Simulation summary

| crystal | space group | system | method | remark | result |
|---|---|---|---|---|---|
| monoclinic ZrO2 | - | O self-interstitial, net spin moment: 0 μB for charge +2, 1 μB for charge +1 | HISS | a lower electronic state was found; one charge is never the lowest (negative U); such values missed their lab check | vertical emission energy if radiative (electron capture at charge +2) 0.20 eV |
| 4H-SiC | - | complex formed by a C monovacancy and a B dopant on a C site, C_k–C_k site pair, M(q = +1) = 0 μ_B, M(q = 0) = 1 μ_B | r2SCAN meta-GGA | such energies were too low in their lab check | vertical emission energy if radiative (electron capture at charge +1) 0.56 eV; vertical photoionization energy (electron release from charge 0) 1.68 eV; vertical emission energy if radiative (hole capture at charge 0) 0.93 eV; vertical photoionization energy (hole release from charge +1) 2.05 eV |
| zinc-blende GaP | F-43m | Co on Ga's site, net spin 2 μB at charge 0 and 3 μB at charge -1 | HSE06 hybrid DFT | depends on the cell's size; such energies were too low in their lab check | vertical emission energy if radiative (electron capture at charge 0) 2.04 eV; vertical photoionization energy (electron release from charge -1) 2.15 eV; vertical emission energy if radiative (hole capture at charge -1) 0.11 eV; vertical photoionization energy (hole release from charge 0) 0.22 eV |
| HfZrO4 | Pc | Si dopant on a Hf site, net spin moment: 1 μB for charge -1, 0 μB for charge -2 | HISS | the host also self-traps holes; such values missed their lab check | vertical emission energy if radiative (hole capture at charge -2) 4.30 eV |
| CaF2 | Fm-3m | vacancy of Ca, net spin 1 μB at charge +1 and 0 μB at charge 0 | HSE06 hybrid DFT | such energies were too low in their lab check | vertical emission energy if radiative (electron capture at charge +1) 4.69 eV; vertical photoionization energy (hole release from charge +1) 4.75 eV |
| baddeleyite-type HfO2 | - | complex formed by an O monovacancy and a W dopant on a Hf site, O site with Hf coordination number 4 and average bond distance 2.20 Å, supercell moment 2 μB for charge 0, 3 μB for charge -1, metastable atomic arrangement for charge -1 | r2SCAN meta-GGA | the host also self-traps holes; such energies were too low in their lab check | vertical emission energy if radiative (hole capture at charge -1) 3.62 eV |
| monoclinic Ga2O3 | - | complex formed by an O monovacancy and a N dopant on an O site, O sites with 4 Ga ligands, mean bond length 2.01 Å, and 3 Ga ligands, mean bond length 1.87 Å, net spin moment 1 μB when the charge is 0 and 0 μB when it is -1, metastable geometry at charge 0 | HSE06 hybrid DFT | one charge is never the lowest (negative U); the host also self-traps holes; such energies were too low in their lab check | vertical emission energy if radiative (hole capture at charge -1) 1.08 eV; vertical photoionization energy (hole release from charge 0) 3.67 eV |